DFT results

SiO2 (amorphous, 4.1 surface F per nm²), C atom (in C3H6O; bonded to O and 2 C, and to O of the surface) of reacted acetone (inserted into a surface Si-O bond), 0.69 nm⁻² coverage | r²SCAN ΔSCF on r²SCAN+rVV10 geometries (remark: not checked against measurements; one small patch, and a learned potential made the glass; the surface is metastable, as it has a lower form; other products may be lower) | core-level C 1s binding-energy shift (relative to C bonded to O and 2 C in gaseous acetone) 0.77 eV | initial-state part of the C 1s shift (relative to C bonded to O and 2 C in gaseous acetone) 2.05 eV | final-state (screening) part of the C 1s shift (relative to C bonded to O and 2 C in gaseous acetone) -1.28 eV